DFT results

| Crystal | Case | Theory | Energy relative to the unstrained cell [meV/atom] | Mean in-plane stress, positive in tension [N/m] |
|---|---|---|---|---|
| SnPt4Se10 | ultrathin sheet, +3% biaxial strain in its plane | PBE | 19.84 | 2.433 |